Calculated properties

[HSE06] molybdenite (MoS2) [P63/mmc], pair made of Ta replacing Mo and N replacing S (TaMo–NS), 2H phase, experimental lattice parameters, 0 charge state, Cs symmetry: mean distance from N to 2 Mo neighbours (for the defect's N) = 1.983 Å